Computed values

According to r2SCAN on HSE06 geometries, W on Ga's site in wurtzite GaN (space group P63mc) (charge +2, spin 1/2, about Cs symmetry, nucleus: Ga with 4 N at 1.92 to 2.00 Å, 3.27 Å from the atom with the most spin, mean of 2 alike) (remark: the isotropic part lacks core polarization; in a test radical the isotropic part was over 25% off the all-electron value) has a ⁶⁹Ga isotropic hyperfine coupling of 133 MHz and an anisotropic part (A∥ − a_iso)/2 of the ⁶⁹Ga hyperfine interaction of 7.22 MHz.